bilayer of GaSe-type GaInTe2 (Te-In-Ga-Te from the bottom) on GaSe-type GaInTe2 (Te-Ga-In-Te from the bottom) in AbbA AbbA stacking, stacking sequence read from the bottom up, capital letters denote anions by DFT (LDA) (remark: not checked against measurements) => energy relative to AbbA BccB stacking 88.85 meV per unit cell, interlayer spacing between the facing atomic planes 4.051 Å